Simulation summary

## cubic BeO2 (beryllium oxide) (Pa-3, No. 205)
MACE-MPA-0 (machine-learned potential) results
remark: without LO-TO splitting
highest-frequency Γ mode without LO–TO splitting: 742 cm⁻¹

## orthorhombic Y3SiN (Cmcm, No. 63)
PET-OMat-S (machine-learned potential) results
remark: without LO-TO splitting
highest-frequency Γ mode without LO–TO splitting: 378 cm⁻¹

## monoclinic In6Se5 (indium selenide) (C2/m, No. 12)
r2SCAN results
remark: without LO-TO splitting
highest-frequency Γ mode without LO–TO splitting: 141 cm⁻¹

## orthorhombic LaNi4Ge (lanthanum nickel germanide) (Cmmm, No. 65)
MACE-MPA-0 (machine-learned potential) results
remark: without LO-TO splitting
highest-frequency Γ mode without LO–TO splitting: 270 cm⁻¹

## trigonal Ta3HfSi2C6 (P3m1, No. 156)
PET-OMAD-S (machine-learned potential) results
remark: without LO-TO splitting
highest-frequency Γ mode without LO–TO splitting: 792 cm⁻¹

## tetragonal BaLaTi2C5 (barium lanthanum titanium carbide) (P4/mmm, No. 123)
PBEsol results
remark: without LO-TO splitting
highest-frequency Γ mode without LO–TO splitting: 687 cm⁻¹

## tetragonal Ta5Pd2 intermetallic (I4/mmm, No. 139)
PBEsol results
remark: without LO-TO splitting
highest-frequency Γ mode without LO–TO splitting: 189 cm⁻¹

## tetragonal Zr2Mn2CGe2 (I4/mmm, No. 139)
r2SCAN results
remark: doubtful; without LO-TO splitting
highest-frequency Γ mode without LO–TO splitting: 675 cm⁻¹

## trigonal MgMnBr6 (magnesium manganese bromide) (P312, No. 149)
WC results
remark: without LO-TO splitting
highest-frequency Γ mode without LO–TO splitting: 254 cm⁻¹

## tetragonal LaPd2Zn2 intermetallic (I4/mmm, No. 139)
HSE06 results
remark: without LO-TO splitting
highest-frequency Γ mode without LO–TO splitting: 172 cm⁻¹

## tetragonal ZnBeSi2As4 (I-42m, No. 121)
MACE-MPA-0 (machine-learned potential) results
remark: without LO-TO splitting
highest-frequency Γ mode without LO–TO splitting: 496 cm⁻¹

## tetragonal BeZn4Se5 (beryllium zinc selenide) (I-4, No. 82)
PET-OMAD-S (machine-learned potential) results
remark: without LO-TO splitting
highest-frequency Γ mode without LO–TO splitting: 470 cm⁻¹